Calculations on SbAl2NAs2 (space group Imm2, #44) with HSE06 yield a theoretical energy band gap of 0.00 eV. Calculations on Hg6S4SeTe (space group P3m1) (on the lattice of Cd6S4SeTe) with r²SCAN yield a theoretical energy band gap of 0.00 eV. With HSE06, we obtain for CrTa2Ge3C6 (space group P3m1, #156) (lattice parameters set to Ta2TiGe3C6 values) a theoretical energy band gap of 0.00 eV. Calculations on AuPdV2 (space group P4/mmm, #123) with r²SCAN yield a theoretical energy band gap of 0.00 eV. Calculations on PdGe2 (space group Cmce) (+4.5% uniaxial strain along [001], other dimensions held) with HSE06 yield a theoretical energy band gap of 0.00 eV. Calculations on Bi3Sc4Se (space group Cmmm, #65) (under an applied pressure of 4.5 GPa) with GGA-PBEsol yield a theoretical energy band gap of 0.00 eV. Calculations on C3H5N3O8 (space group Cmc21, #36) (under an applied pressure of 4 GPa) with r2SCAN+D4 yield a theoretical energy band gap of 3.98 eV. Calculations on TlBa2PCl2 (space group P-6m2, #187) (uniaxial [1-100] strain of -2.25%, laterally clamped) with GGA-PBEsol yield a theoretical energy band gap of 0.60 eV. With PBEsol+DMFT, we obtain for Fe4IrNiSi2 (space group P-4m2) a theoretical energy band gap of 0.00 eV. With WC, we obtain for ZrTe (space group P-6m2) a theoretical energy band gap of 0.00 eV. Calculations on Nb3Si5C8 (space group P3m1, #156) (under an applied pressure of 2 GPa) with TASK yield a theoretical energy band gap of 0.00 eV. With HSE06@PBE, we obtain for strontium zirconate (SrZrO3) (space group Cmcm, #63) a theoretical energy band gap of 5.42 eV. With r2SCAN+rVV10, we obtain for BaTiAs2O8 (space group P-3) (+4.5% biaxial strain in the (0001) plane) a theoretical energy band gap of 2.96 eV. Calculations on Na2Bi2O2SSe (space group Cm) with vdW-DF-cx yield a theoretical energy band gap of 1.16 eV. Calculations on δ′-niobium nitride (space group P63/mmc, #194) (uniaxially strained by +3% along [11-20]) with HSE06 yield a theoretical energy band gap of 0.00 eV. Measurements on unstrained NbN (phase not stated) find a band gap of 0 eV (a metal, no gap). Calculations on AlScYLaO6 (space group R3, #146) ((0001)-plane biaxial strain: +1.6%, cell clamped out of plane) with HSE06 yield a theoretical energy band gap of 5.98 eV.